Within HSE06 on r2SCAN+rVV10 geometries, the non-polar Pbcn phase of Hf0.5Zr0.5O2 (on a (111) polar-phase template at +3% epitaxial strain, in its own energetically favored orientation, one Hf16Zr16O64 quasirandom configuration) (remark: not checked against measurements) is found to have a highest occupied energy level vs. that of the ferroelectric Pca2_1 film, aligned on the anions of -0.27 eV and an anion-aligned conduction band edge, with the polar Pca21 film's conduction band edge as zero of 0.17 eV. boron incorporated interstitially at the coincidence phase boundary between (110)-oriented NiAl and (0001)-oriented ruthenium (1 solute per 0.93 nm², 8:15 surface unit cell match, twist angle 30°, Ru strain -0.2% and -2.2%) was studied in RPBE (remark: the same calculation in r2SCAN missed its lab check; an idealized interface, with no sites tried inside the Ru; the conductor would break within itself first), where its Rice-Wang strengthening energy per solute atom (positive = strengthening, negative = embrittling), solute remaining on the Ru surface equals 0.28 eV. a shorted PbTiO3-based FeCAP (P4mm phase, (001) orientation) with Pd(001) electrodes (16 cation planes thick, ending in TiO2 below and PbO above, fcc Pd strained to fit the film, abrupt single-domain model, polarized away from the top interface) was studied in HSE06 band edges on the r2SCAN+rVV10 line-up (remark: this method missed its lab check; carriers spilled into the film in r2SCAN+rVV10, so barriers and fields reflect a pinned band edge, not the interface), where its electron Schottky barrier height with polarization pointing away from the interface equals 1.89 eV, its electron injection barrier at the electrode to which the polarization points equals 0.47 eV, its hole injection barrier at the electrode from which the polarization points away equals 0.94 eV and its Φ_p (P pointing toward the interface) equals 2.37 eV. a Pca2_1 Hf0.5Zr0.5O2 (100) slab in vacuum (6 cation layers) (spontaneous polarization along c, Hf and Zr on alternating atomic planes, substitutional NH on O sites at 2 per 26 Å² of each surface) was studied in PBEsol on r2SCAN+rVV10 geometries (remark: not checked against measurements; sensitive to the arrangement of H), where its vacuum level offset ΔE_vac (positive polar face minus negative polar face) equals -0.15 eV. AlH(Me-amd)* decomposition to AlH* and Me-amd* on Ni(111) (Me-amd: N,N'-dimethylacetamidinate) was studied in rev-vdW-DF2 (remark: this method puts whole depositions too far uphill), where its ΔE_r (each adsorbed species calculated separately) equals 0.28 eV. Within LC-ωPBE-D3(BJ)/SMD//B3LYP-D4, the aqueous reaction H2O + [GeF5]⁻ → HF + [GeF4(OH)]⁻ (undissociated molecules at 1 mol/L in pure water, no explicit solvent) (remark: checked against only a few measurements; the continuum hydrates HF too weakly) is found to have a change in Gibbs energy on reaction at 25 °C of 22.8 kJ/mol. peracetic acid oxidation of the Ge–Ge bond of the Ge model cluster Ge(OH)3–GeH3 in water (1 M etchant, +3 explicit H2O, multi-step oxidation) was studied in B3LYP-D4/C-PCM (remark: this method missed its lab check; ωB97M-V's barriers for Ge and SiGe are far above those from measured etch rates), where its G(top) − G(bottom) at 25 °C for the two points that set the ωB97M-V barrier equals 90.7 kJ/mol. The band of the Al-O stretch of OH bonded to two Al (mixed with the motion of the slab's own bonds; 3 modes per cell) at the reacting site after the step O-H* + HfI4 → O-HfI3* + HI on hydroxylated α-Al2O3(0001) slab bearing 15.3 bridging OH per square nanometer of surface (cell covering 1.4 square nanometres) was studied in rev-vdW-DF2 (remark: the product may have lower forms), where its average length of the stretching bonds equals 1.817 Å. monoclinic (P21/c) Hf0.5Zr0.5O2 with Y on 6.25% and Ga on 6.25% of cation sites and compensating vacancies on 3.12% of O sites (zero external stress, random alloy modelled by one Hf14Zr14Y2Ga2O62 SQS) was studied in hybrid DFT (HSE06) (remark: not checked against measurements), where its shortest edge length of the pseudo-cubic unit cell equals 5.153 Å, its length of the middle pseudocubic axis equals 5.177 Å and its length of the longest pseudocubic cell edge equals 5.316 Å. Within detailed balance with unit sticking on RPBE//rev-vdW-DF2, the SiH3CH3/Mo(110) adsorption system (remark: the same calculation in rev-vdW-DF2 missed its lab check on binding energies; some starts fell apart, so it may be short-lived) is found to have a lg(k_des/s⁻¹) at T = 200 °C of 3.9, a lg(k_des/s⁻¹) at T = 300 °C of 6.1 and a lg(k_des/s⁻¹) at T = 400 °C of 7.7. An ordered monolayer of the phosphonic acid C12H11O3P (R-PO(OH)2 → RPO3H* + H*, R = biphenyl-4-yl, H* on a surface anion) on unmodified HfO2(-111) in the monoclinic phase (4.58 × 10¹⁴ molecules/cm², 2 per cell) was studied in rev-vdW-DF2 (remark: this kind of calculation missed its lab check; such changes were mostly too negative; a proton has passed between the heads, so the equation gives their average form), where its coating-induced work function change Δφ from the vacuum level shift under flat-band conditions equals -1.61 eV. Within r2SCAN-D4/SMD//B3LYP-D4 with no outer waters and a literature proton hydration energy, GeCl3(OH)(aq) + H2O = GeCl3(OH)2⁻ + H⁺ (remark: the same calculation in ωB97M-V/SMD missed its lab check; the method's mean absolute error on like measurements is 4.0 log units) is found to have a pKa (25 °C) of -1.1. Within ωB97M-V//ωB97X-D3(BJ), the gas-phase dissociation SiCl3(NH3)⁺ → SiCl3⁺ + NH3 (remark: not checked against measurements) is found to have a reaction energy for dissociation at 0 K of 2.86 eV. a single Au adatom on Al(111) was studied in transition-state theory on RPBE with r2SCAN+rVV10's prefactor (remark: the same calculation in r2SCAN+rVV10 missed its lab check on barriers), where its per-path rate constant for hopping in the lowest-barrier direction at 25 °C equals 1e+10 s⁻¹ and its per-path rate constant for hopping in the lowest-barrier direction at 100 °C equals 2.7e+10 s⁻¹. Within ωB97X-D3(BJ), the gas-phase oxidative addition NbCp(CO)3 + HCl → NbHCpCl(CO)3 is found to have a Hirshfeld partial charge on Nb in the reaction product of 0.38 e. The reaction Cl* + H* → HCl(g) (recombinative desorption) at neighbouring atoms of two dimers in one row (Si-Cl and Si-H) on otherwise H-covered Si(001)-2×1, calculated in a cell of four dimers (1.18 nm² cell) was studied in rev-vdW-DF2//r2SCAN+rVV10 (remark: not checked against measurements), where its reaction energy ΔE_r to the isolated products equals 3.10 eV, its ΔE_rxn (adsorbed products, before desorption) equals 2.83 eV and its desorption energy of the gas-phase product equals 0.27 eV. one Ga atom on free-standing pristine monolayer GaS was studied in HSE06+rVV10 on r2SCAN+rVV10 geometries (remark: the same calculation in r2SCAN+rVV10 missed its lab check), where its binding strength at the deepest site, measured from the isolated atom (positive if bound) equals 0.81 eV and its ΔE_TS for atom permeation, referenced to the gas-phase atom equals 0.96 eV. polar orthorhombic (Pca21) Hf0.5Zr0.5O2 with La on 6.25% of the cation sites, compensating vacancies on 1.56% of the O sites and uncompensated vacancies on 1.56% of the O sites (stress-free, one quasi-random Hf15Zr15La2O62 cell) was studied in DFT (r2SCAN) (remark: not checked against measurements), where its calculated energy band gap (counting any defect levels) equals 0.64 eV. gaseous RuOCl2 (name: dichlorooxoruthenium) was studied in ωB97X-D3(BJ) (remark: a ground state's spin is unsure), where its harmonic wavenumber of normal mode 1 of 6 in order of increasing frequency equals 110 1/cm, its harmonic wavenumber of normal mode 2 of 6 in order of increasing frequency equals 151 1/cm, its harmonic wavenumber of normal mode 3 of 6 in order of increasing frequency equals 198 1/cm, its harmonic wavenumber of normal mode 4 of 6 in order of increasing frequency equals 413 1/cm, its harmonic wavenumber of normal mode 5 of 6 in order of increasing frequency equals 435 1/cm and its harmonic wavenumber of normal mode 6 of 6 in order of increasing frequency equals 1093 1/cm. Within RPBE//rev-vdW-DF2, the reaction vtms* → Si(CH3)2(CHCH2)* + CH3* on Cu(111) (vtms: vinyltrimethylsilane, SiC5H12) (remark: the reactant is unbound in this method, so this means little) is found to have an activation barrier relative to the adsorbed reactant of 1.84 eV. Within CCSD(T)//ωB97X-D3(BJ), H⁻ formation from gaseous CF3CH2CH3 by electron-induced ion-pair dissociation, leaving CH3CHCF3⁺ (parent molecule: 1,1,1-trifluoropropane) (remark: not checked against measurements) is found to have a thermodynamic energy threshold E_thr at 0 K of 12.43 eV. aqueous [Si(C6H5O7)(OH)3]²⁻ (trigonal bipyramidal, singlet, ligand bound by 1 alcohol O and 1 carboxyl O, protonated at carboxyl O; ligand, in any protonation state: citrate) was studied in ωB97M-V/SMD//B3LYP-D4 with no outer waters, where its Wiberg bond order from Si to the ligand's alcohol O equals 0.61, its Si–O(carboxy) WBI equals 0.37, its minimum silicon–hydroxide Wiberg bond index equals 0.63 and its Si–OH Wiberg bond order (highest value) equals 0.71. charge-compensated Mg-doped tetragonal Hf0.5Zr0.5O2 (P42/nmc) with Mg on 3.12% of cation sites and vacancies on 1.56% of O sites (on a (111) polar-phase template at -3% epitaxial strain, in its own energetically favored orientation, one Zr16Hf15MgO63 quasirandom configuration) was studied in DFT (LDA) (remark: the same calculation in r2SCAN+rVV10 missed its lab check; the tetragonal cell is distorted, and is tetragonal only on average), where its total energy relative to the ferroelectric orthorhombic (Pca2_1) film equals -24.9 meV per formula unit. the reaction iPr-dad* → CH3CH(CH3)NCHCHNC(CH3)CH3* + H* on Al/Co-terminated CoAl(110) (iPr-dad: 1,4-diisopropyl-1,4-diazabutadiene) was studied in optB88-vdW//rev-vdW-DF2 (remark: the same calculation in rev-vdW-DF2 missed its lab check), where its activation barrier relative to the adsorbed reactant equals 0.75 eV and its apparent activation barrier, referenced to the gas-phase reactant equals -2.44 eV.